Computed values

potassium metatitanate in Pnma
functional: r2SCAN+rVV10
shear modulus: 15 GPa
Young's modulus: 41 GPa

InNdNi2 in Pmma
functional: r²SCAN
shear modulus: 38 GPa
Young's modulus: 100 GPa

IrO9P3 in P-1
functional: r²SCAN
shear modulus: 30 GPa
Young's modulus: 64 GPa

stannite-type CdCu2SnTe4
functional: r²SCAN
shear modulus: 21 GPa
Young's modulus: 54 GPa

Zr8C3N4 in C2/m
functional: GGA-PBEsol
shear modulus: 159 GPa
Young's modulus: 387 GPa

AuBi24S48Sb7 in P1
functional: r2SCAN+rVV10
shear modulus: 9 GPa
Young's modulus: 26 GPa

Dy2InSe in Cmcm
functional: r²SCAN
shear modulus: 39 GPa
Young's modulus: 99 GPa

AsBaRh in P2_13
functional: r2SCAN+rVV10
shear modulus: 24 GPa
Young's modulus: 67 GPa

YRhGa in Pnma
functional: r²SCAN
shear modulus: 29 GPa
Young's modulus: 82 GPa

In3Pb3Tb2 in P4mm
functional: r2SCAN+rVV10
shear modulus: 20 GPa
Young's modulus: 53 GPa

dihafnium selenide in P6_3/mmc
functional: r²SCAN
shear modulus: 74 GPa
Young's modulus: 185 GPa

Pr4Ni3Zn in Pmm2
functional: r²SCAN
shear modulus: 13 GPa
Young's modulus: 37 GPa

Ga7HoNi5 in Imm2
functional: r²SCAN
shear modulus: 73 GPa
Young's modulus: 187 GPa

ordered Hf0.25Zr0.75O2 in P1
functional: r²SCAN
shear modulus: 95 GPa
Young's modulus: 244 GPa

AlZr3N4 in Pm-3m
functional: r2SCAN+rVV10
shear modulus: 137 GPa
Young's modulus: 346 GPa

BaLiSb in P6_3/mmc
functional: r2SCAN+rVV10
shear modulus: 26 GPa
Young's modulus: 62 GPa

NaSc3Se4 in P63/mmc
functional: r2SCAN+rVV10
shear modulus: 32 GPa
Young's modulus: 81 GPa

LuRu in Pm-3m
functional: r²SCAN
shear modulus: 58 GPa
Young's modulus: 153 GPa

PtSe7Ta2 in C2/m
functional: r2SCAN+D4
shear modulus: 22 GPa
Young's modulus: 54 GPa

Ag16MoO48Ta15 in P1
functional: r²SCAN
shear modulus: 73 GPa
Young's modulus: 193 GPa

Ir4Ni5 in I4/mmm
functional: r²SCAN
shear modulus: 131 GPa
Young's modulus: 338 GPa

AuBiIn in R-3m
functional: r2SCAN+rVV10
shear modulus: 13 GPa
Young's modulus: 35 GPa

As4Mn5 in Cmc2_1
functional: r²SCAN
shear modulus: 36 GPa
Young's modulus: 93 GPa

Mo2GaC MAX phase in P63/mmc
functional: r²SCAN
shear modulus: 103 GPa
Young's modulus: 263 GPa

C3Sb2Zr5 in R-3m
functional: r²SCAN
shear modulus: 74 GPa
Young's modulus: 192 GPa

InPd2Se3 in P-3m1
functional: r²SCAN
shear modulus: 23 GPa
Young's modulus: 61 GPa

GeN3P in P2_1
functional: r2SCAN+rVV10
shear modulus: 94 GPa
Young's modulus: 222 GPa

Co2Ni7 in P-31m
functional: r²SCAN
shear modulus: 108 GPa
Young's modulus: 279 GPa

Cd7Hg8RuSe8Te8 in P1
functional: r2SCAN+rVV10
shear modulus: 13 GPa
Young's modulus: 36 GPa

alpha-PdBi2 in C2/m
functional: GGA-PBEsol
shear modulus: 22 GPa
Young's modulus: 59 GPa

YIrSi in Pnma
functional: DFT-LDA
shear modulus: 79 GPa
Young's modulus: 204 GPa

Ti5Si3C in P63/mcm
functional: r²SCAN
shear modulus: 120 GPa
Young's modulus: 288 GPa